DFT results

monoclinic RuAsS [P2_1, no. 4]
functional: HSE06 hybrid DFT
atomic volume: 16 Å³/atom

NaZrS2 [R-3m], (11-20) surface, 9.1 Å film
functional: TM
computed energy gap: 0.0 eV

trigonal HfVS4 [P-3m1, no. 164], neutral Hf antisite on the vanadium site, 36-atom cell
functional: DFT-LDA
remark: doubtful: the cells may differ in a second way, such as a distortion that only some of them made, so their differences needn't come from the stated change
density of electronic states g(E) within roughly 0.4 eV on either side of the Fermi level: 0.395 states/eV per atom
total spin magnetic moment of the cell: 5.017 μB
max. atomic spin moment ms: 1.169 μB

monoclinic Hf2Au8Zn [C2/m, no. 12], neutral native Zn interstitial, 33-atom cell, from the pure elements
functional: r2SCAN meta-GGA
defect formation enthalpy ΔHf: 0.5 eV

monoclinic InGaAl4As6 [Cm, no. 8], neutral vacant As site (site 6 of 6), 36-atom cell, from the pure elements
functional: SevenNet-l3i5 (machine-learned potential)
defect formation enthalpy ΔHf: 2.3 eV

cubic NiBiSe [P2_13, no. 198], neutral Bi antisite on the Ni site, 24-atom cell
functional: OFR2
density of electronic states g(E) within roughly 0.4 eV on either side of the Fermi level: 0.442 states/eV per atom

TiTaMoRh [F-43m], (110) surface, 8.8 Å film
functional: r2SCAN meta-GGA
surface energy: 2.7 J/m^2

cubic La2NiGa6(110) slab [Fm-3m, no. 225], 9.4 Å film
functional: PET-OMat-S (machine-learned potential)
surface energy: 0.9 J/m^2

rhombohedral SrHgO2(11-20) slab [R-3m, no. 166], 11.5 Å film
functional: r2SCAN meta-GGA
average nearest-neighbor distance: 2.097 Å
separation of the film's two opposite outermost atomic planes: 9.347 Å
shortest interatomic distance d_min: 1.970 Å

SrCaPd2P2 [Pmm2]
functional: r2SCAN+SOC
remark: doubtful: the cell and its end members may not have kept one structure
ΔH_mix relative to CaPdP (Pmc21) and SrPdP (Pmc21): 13.45 meV atom⁻¹

Ca2Ag, (10-10)-cut slab, about 7 Å thick, with La for the outermost Ca
functional: HSEsol
computed energy gap: 0.0 eV

BaCa3Al8 [P3m1], Hf substituting for Ca (next to 12 Al, 3 Ba and 1 Ca), 1 in 9
functional: r2SCAN meta-GGA
remark: doubtful: it includes the strain energy of another functional's geometry
substitutional energy: 0.9 eV